Calculated properties

When the (110) surface of Heusler HfPd2Al (space group Fm-3m) (9.0 Å film) is calculated with r2SCAN meta-GGA, the DOS near EF (about ±0.2 eV) is 0.523 states/eV per atom.